Calculated properties

| Formula | Space group | Functional | Calculated E_gap [eV] |
|---|---|---|---|
| Ba3Te2O9 | P6_3/mmc | r²SCAN | 3.6 |